amorphous indium gallium zinc oxide with an atomic ratio of In:Ga:Zn = 4:2:3, O atom (bonded to 1 In, 1 Ga and 2 Zn; 2.97 Å from the defect) at an O vacancy (charge 0; the missing O was bonded to 1 In, 1 Ga and 1 Zn; nearest metals Ga at 1.7 Å, Zn at 1.9 Å, In at 2.4 Å, Zn at 3.0 Å and Zn at 3.5 Å) by LAK on r2SCAN geometries (remark: such values missed their lab check; a learned potential made the glass) => nuclear quadrupole coupling constant C_Q of ¹⁷O 2.69 MHz